InGa4P3NSb (space group Cm) | PET-OMat-S (machine-learned potential) | volume 21.1 Å³/atom
W5Mo7 (space group P2/m), neutral W vacancy (site 3 of 4), 24-atom supercell, W-rich conditions | DFT-PBEsol | formation energy 3.24 eV
SbVS4 (space group P2/m), sheet, 1 layer | rev-vdW-DF2 | work function 5.89 eV
La2Au(001) surface (space group Pnma), film thickness 14.1 Å | hybrid DFT (HSE06) | work function 2.46 eV
Cu4Zn2SiGeS4Te4 (space group Amm2) | DFT-PBEsol | volume 21.9 Å³/atom
Sc2MnRh3 (space group Cmmm), (010) surface, 19.7 Å film | HSEsol | magnetic moment 0.79 μB/atom
Mn6Co5Ge (space group Cmmm) | PBEsol+DMFT | largest lasting moment of a d shell in the paramagnet 3.115 μB | largest instantaneous moment of a d shell 3.371 μB
BiGa2AlN4 (space group Ama2) | DFT-PBEsol | onset of strong absorption (10 per μm) 1.639 eV | reflectance at 589 nm 28.46 % | refractive index at 589 nm 2.587 | extinction coefficient at 589 nm 1.264 | refractive index at 193 nm 1.830 | extinction coefficient at 193 nm 1.616
Pd4Ni5 (space group I4/mmm), neutral Ni vacancy (next to 8 Ni and 4 Pd), periodic cell with 27 atoms | DFT (r2SCAN) | density of states within about 0.4 eV of the Fermi level 1.060 states/eV per atom | spin polarisation near the Fermi level -74.76 % | largest spin moment on one atom 0.948 μB
K2NaBi (space group P6_3/mmc) | PET-OMAD-S (machine-learned potential) | volume 38.6 Å³/atom
molybdenum mononitride (space group P6_3/mmc), Ge dopant on a Mo site (site 1 of 2), 1 out of 16 | r2SCAN+SOC (remark: doubtful: it includes the strain energy of another functional's geometry) | substitution energy 3.27 eV
IrCoNi2Al4 (space group I4mm) | DFT-PBEsol | bulk modulus 193 GPa
Cr3Ge (space group Pm-3n), Cu substituting for Ge, 1 in 8 | DFT (LDA) (remark: doubtful: it includes the strain energy of another functional's geometry) | substitution energy 1.36 eV
Mg2HgS3(010) surface (space group Fdd2), film thickness 6.1 Å | DFT-PBEsol | surface energy 0.47 J/m2
Hf6MnAsP (space group P-6) | DFT (r2SCAN) (remark: doubtful: it includes the strain energy of another functional's geometry) | formation energy -0.65 eV/atom
AgCu2MnSe4 (space group I-42m), Cd substituting for Ag, 1 in 4 | DFT (r2SCAN) (remark: doubtful: it includes the strain energy of another functional's geometry) | substitution energy -1.41 eV
ScTeI (space group P3m1), neutral Te-on-I antisite, 27-atom cell | rVV10 (remark: doubtful) | net spin moment of the cell 0.187 μB | largest spin moment on one atom 0.037 μB
HfMnIrRh (space group F-43m), neutral Hf-on-Rh antisite, periodic cell with 32 atoms | DFT-PBEsol | density of states within about 0.4 eV of the Fermi level 0.545 states/eV per atom | spin polarisation near the Fermi level -2.58 % | net spin moment of the cell 34.23 μB | largest spin moment on one atom 3.799 μB
Ga2Al(001) surface (space group P4/mmm), film thickness 6.1 Å | GAM | density of states within about 0.2 eV of the Fermi level 0.379 states/eV per atom
scheelite-type hafnium germanate(101) surface, film thickness 13.2 Å | DFT (r2SCAN) | surface energy 1.78 J/m2
Mg4WTe3O16 (space group C2) | hybrid DFT (HSE06) | mean distance from W to its 6 nearest neighbours 1.942 Å | mean distance from Te to its 6 nearest neighbours 1.931 Å
rhombohedral lanthanum gallate (space group R-3c), Pb dopant on a Ga site, 1 out of 8 | DFT (LDA) | net spin moment of the cell 0.925 μB | largest spin moment on one atom 0.230 μB
TiIrCo (space group P6_3/mmc) | DFT (r2SCAN) | density 12.74 g/cm³ | mean distance to the nearest neighbour 2.469 Å | mean distance from Ti to its 11 nearest neighbours 2.617 Å
NbW3 (space group Fm-3m), (110) surface, 6.7 Å film | hybrid DFT (HSE06) | calculated band gap 0.00 eV